{"formula": "tetragonal LiNi2P2", "sg": "I4/mmm", "case": "neutral nickel monovacancy, 25-atom simulation cell, with respect to the elemental phases", "xc": "MS-PBEl", "remark": "doubtful: it includes the strain energy of another functional's geometry", "defect formation energy [eV]": 1.24}
{"formula": "rhombohedral Sn3Si5Ge8", "sg": "R3m", "case": "neutral silicon-on-germanium antisite (site 7 of 8), 48-atom host supercell", "xc": "PBEsol", "remark": "doubtful: it relaxed to a cell whose proportions differ from the given one's by over 8%", "density of states within about 0.4 eV of the Fermi level [states/eV per atom]": 0.090}
{"formula": "rhombohedral KLi2AsBr6", "sg": "R-3", "xc": "PBEsol", "remark": "without LO-TO splitting", "top optical phonon [cm-1]": 300}
{"formula": "tetragonal MgRh2Al", "sg": "P4/mmm", "xc": "WC", "density of states within about 0.2 eV of the Fermi level [states/eV per atom]": 0.288, "mean Fermi velocity [10⁵ m/s]": 7.266}
{"formula": "trigonal InAlNSb(11-20) surface", "sg": "P3m1", "case": "film 7.8 angstroms in thickness", "xc": "HSE06", "remark": "doubtful: this k-mesh is coarse for a metal", "ionization energy [eV]": 4.96}
{"formula": "rhombohedral Zr8Ga4B3C", "sg": "R-3m", "xc": "PBEsol", "bulk modulus [GPa]": 110}
{"formula": "cubic TiFe4Zn", "sg": "F-43m", "case": "silver incorporated on the zinc sublattice, 1 in every 4 substituted", "xc": "BEEF-vdW", "remark": "doubtful", "density of states within about 0.4 eV of the Fermi level [states/eV per atom]": 0.903, "spin polarisation near the Fermi level [%]": -20.00, "net spin moment of the cell [μB]": 25.68, "largest spin moment on one atom [μB]": 1.938}
{"formula": "tetragonal Rh2AgGa2(100) surface", "sg": "P4/mbm", "case": "film 7.1 angstroms in thickness", "xc": "r2SCAN+D3(BJ)-ATM", "surface energy [J/m2]": 2.01}
{"formula": "rhombohedral TaIrCuNi3", "sg": "R3m", "xc": "MS-PBEl", "volume [Å³/atom]": 12.0}
{"formula": "trigonal InGeGaTe3", "sg": "P3m1", "case": "neutral tellurium monovacancy (next to 3 Ga and 3 Ge), 24-atom host supercell", "xc": "PBEsol", "density of states within about 0.4 eV of the Fermi level [states/eV per atom]": 0.401}
{"formula": "tetragonal LaIr2Ga2", "sg": "P4/nmm", "xc": "PET-OMAD-S (machine-learned potential)", "lowest optical phonon at the zone centre (negative if imaginary) [cm⁻¹]": 27.28}
{"formula": "Cs3RbLi2Sb2", "sg": "Pm", "xc": "r2SCAN", "onset of strong absorption (10 per μm) [eV]": 2.062, "reflectance at 589 nm [%]": 32.16, "refractive index at 589 nm": 3.520, "extinction coefficient at 589 nm": 0.570, "refractive index at 193 nm": 1.029, "extinction coefficient at 193 nm": 0.907}
{"formula": "monoclinic SnMoSe4", "sg": "Cm", "xc": "HSE06", "density of states within about 0.4 eV of the Fermi level [states/eV per atom]": 0.361}
{"formula": "orthorhombic Ni2GaGe2(100) surface", "sg": "Pmmn", "case": "film 6.0 angstroms in thickness", "xc": "HSE06", "work function [eV]": 4.81}
{"formula": "tetragonal Sc4IrPd3", "sg": "P4/mmm", "case": "neutral scandium monovacancy (next to 8 Pd and 6 Sc), 32-atom simulation cell, with respect to the elemental phases", "xc": "N12", "remark": "doubtful: it includes the strain energy of another functional's geometry", "defect formation energy [eV]": 2.59}
{"formula": "trigonal Co2Ga2Sn", "sg": "P-3m1", "xc": "LDA", "remark": "doubtful: it includes the strain energy of another functional's geometry", "energy of formation [eV/atom]": -0.24}
{"formula": "orthorhombic HfW2MoSi8", "sg": "Fmmm", "case": "arsenic incorporated on the silicon sublattice (next to 1 Mo, 5 Si and 4 W), 1 in every 16 substituted", "xc": "HSE06", "remark": "doubtful: it includes the strain energy of another functional's geometry", "substitution energy [eV]": 0.57}
{"formula": "tetragonal CaMgGe", "sg": "P4/nmm", "case": "arsenic incorporated on the germanium sublattice, 1 in every 8 substituted", "xc": "TM", "remark": "doubtful", "net spin moment of the cell [μB]": 0.199, "largest spin moment on one atom [μB]": 0.008}
{"formula": "LaAu2ZnAl2", "sg": "P-3m1", "case": "(11-20) surface, 4.4 Å film", "xc": "r2SCAN", "surface energy [J/m2]": 1.08}
{"formula": "Sn2TeSe", "sg": "P4/mmm", "xc": "PBEsol", "remark": "doubtful: the cell and its end members may not have kept one structure", "energy of mixing from SnTe and SnSe in the Fm-3m structure [meV/atom]": 32.37}
{"formula": "MnZnF4", "sg": "P21/c", "xc": "r2SCAN", "remark": "not the ground state", "mean electron mass [m_e]": 0.48}
{"formula": "Tl2CdSe2", "sg": "Pbam", "xc": "r2SCAN", "elastic Debye temperature [K]": 90.56}
{"formula": "trigonal CsRbCd2P2", "sg": "P-3m1", "case": "neutral cadmium-on-phosphorus antisite, 24-atom simulation cell, with respect to the elemental phases", "xc": "LDA", "remark": "doubtful: it includes the strain energy of another functional's geometry", "defect formation energy [eV]": 1.65}
{"formula": "rhombohedral CaZrP2", "sg": "R3m", "xc": "LDA", "density of states within about 0.2 eV of the Fermi level [states/eV per atom]": 0.208, "mean Fermi velocity [10⁵ m/s]": 5.004}
{"formula": "LiAlTe2", "sg": "I-42d", "xc": "PBEsol", "mean electronic relative permittivity": 6.302, "long-wavelength refractive index (mean over directions)": 2.510, "birefringence (extraordinary less ordinary index)": 0.066}
{"formula": "orthorhombic Mg2NiO4", "sg": "Imma", "case": "copper incorporated on the nickel sublattice, 1 in every 4 substituted", "xc": "r2SCAN", "net spin moment of the cell [μB]": 1.002, "largest spin moment on one atom [μB]": 0.483}
{"formula": "AgAlS2", "sg": "Pna21", "case": "(010) surface, 7.9 Å film", "xc": "mBEEF", "ionization energy [eV]": 6.45}
{"formula": "tetragonal CdAs2", "sg": "I4122", "case": "ruthenium incorporated on the cadmium sublattice, 1 in every 8 substituted", "xc": "LDA", "net spin moment of the cell [μB]": 1.926, "largest spin moment on one atom [μB]": 1.181}
{"formula": "hexagonal LuCuSi", "sg": "P63/mmc", "xc": "SOGGA", "density of states within about 0.4 eV of the Fermi level [states/eV per atom]": 0.401}
{"formula": "tetragonal CaCoNiGe2(100) surface", "sg": "I-4m2", "case": "film 7.9 angstroms in thickness", "xc": "PBEsol", "density of states within about 0.2 eV of the Fermi level [states/eV per atom]": 0.745, "largest spin moment on one atom [μB]": 0.000}
{"formula": "CaTaNbRu3", "sg": "I4/mmm", "xc": "HSE06", "volume [Å³/atom]": 17.1}
{"formula": "triclinic Fe4As4TeSe3", "sg": "P1", "xc": "PET-OMat-S (machine-learned potential)", "bulk modulus [GPa]": 133}